Computed values

CeHg2In3Cl6 [C2/m]
functional: r2SCAN+U
heat of formation: -1.3 eV per atom

Zn2Fe(PO4)2 [P-1]
functional: DFT-HSE06
computed Eg: 3.6 eV

La3RhO7 [Cmcm]
functional: r2SCAN shifted to the HSE06 gap
zero-frequency electronic refractive index: 2.67
high-frequency dielectric constant: 7.16
real refractive index (589 nm): 3.01
birefringence in the long-wavelength limit: 0.127
refractive-index anisotropy at 589 nm: 0.192
energy at which direct absorption first reaches 1 per micrometre: 1.25 eV

LaNbRuGe2 [I-4m2]
functional: DFT-r2SCAN
reflectance at a wavelength of 450 nm: 52 %
reflectance at a wavelength of 550 nm: 46 %
reflectance at a wavelength of 633 nm: 51 %
reflectance at a wavelength of 650 nm: 52 %

MgHf3Fe8 [R3m]
functional: DFT-r2SCAN
Vzz(Mg): 0.03 ×10²¹ V/m²

CoSi64 [P-43m]
functional: DFT-r2SCAN
heat of formation: 0.0 eV per atom

Rb3KBr4 [Pm-3m]
functional: r2SCAN+rVV10
electron DOS mass mde: 0.38 mₑ
effective density of states in the conduction band at room temperature: 5.9e+18 cm^-3
energy offset of the second conduction band from the first: 1.08 eV
effective mass (holes): 3.0 mₑ
density-of-states mass md* for holes: 6.5 mₑ
effective density of states at the valence band edge at room temperature: 4.2e+20 cm^-3

Ir6Zn5Si [Immm]
functional: DFT-r2SCAN
unscreened intraband plasma energy: 6.48 eV
minimum unscreened ħω_p over polarizations: 6.21 eV
energy of the lowest plasmon mode: 20.17 eV
solar-weighted absorptance of an optically thick sample: 38 %
fraction of daylight transmitted by a 10-nm-thick film: 34 %
hyperbolic spectral bandwidth Δ(ħω): 0.00 eV

CaCeO2Te [I4mm]
functional: DFT-r2SCAN
ab-plane effective electron mass: 14 mₑ
electron mass parallel to the c-axis: 17 mₑ

La8Ga2Al [C2/m]
functional: DFT-r2SCAN
CIELAB lightness L*: 85
colour parameter a*: -1
CIELAB b*: 0.00
metric chroma C*ab: 1

Pd8Bi2Te [C2/m]
functional: DFT-r2SCAN
reflectance at a wavelength of 450 nm: 51 %
reflectance at a wavelength of 550 nm: 55 %
reflectance at a wavelength of 633 nm: 58 %
reflectance at a wavelength of 650 nm: 59 %

Tl2YNpCl8 [P2/m]
functional: r2SCAN+U
heat of formation: -2.0 eV per atom

CsBaMg2F7 [P4/mmm]
functional: DFT-r2SCAN
Mg–F nearest-neighbor distance: 1.85 Å
Ba–F nearest-neighbor distance: 2.74 Å
Cs–F nearest-neighbor distance: 3.16 Å

CeFe2Cl8 [C2/m]
functional: DFT-HSE06
computed lowest direct bandgap: 0.50 eV

CeMg2Si2-type BaPd2As2
functional: DFT-r2SCAN
rigidity modulus: 29.2 GPa
Young modulus: 76.0 GPa
Poisson's ratio: 0.30
mass per unit volume: 7.45 g cm⁻³
K: 61.3 GPa
universal elastic anisotropy index: 0.58

NiAlF5 [Immm]
functional: r2SCAN+U shifted to the HSE06 gap
zero-frequency electronic refractive index: 1.44
high-frequency dielectric constant: 2.07
real refractive index (589 nm): 1.44
birefringence in the long-wavelength limit: 0.026
refractive-index anisotropy at 589 nm: 0.028
νd: 92